an Y₅SnSe₄(100) slab (I4/m) (film 13.7 angstroms in thickness) was studied in r²SCAN (remark: doubtful), where its density of electronic states g(E) within roughly 0.2 eV on either side of the Fermi level equals 0.437 states/eV per atom.

Within GGA-PBEsol, a NbVB(001) slab (I4/mmm) (film 6.5 angstroms in thickness) is found to have a surface formation energy of 3.19 J/m^2.